Calculated properties

Within SCAN+rVV10, AsAu2O8P [C2] (remark: doubtful: it relaxed to a cell whose proportions differ from the given one's by over 8%) is found to have a mean atomic volume of 14 Å³/atom.
Within optB86b-vdW, CuLaMg [P-62m] is found to have a DOS within ~0.2 eV of EF of 0.859 states/eV per atom.
NaBVO4 [I-4] was studied in LDA+U, where its largest atomic spin magnetic moment equals 0.963 Bohr magnetons.
As measured, unstrained HgSe (F-43m) has a band gap of 0.0 eV (zero-gap material). Within LDA, HgSe (mercury selenide) [Pnma] (-2.25% biaxial strain in the (100) plane) is found to have a calculated energy gap of 0.0 eV.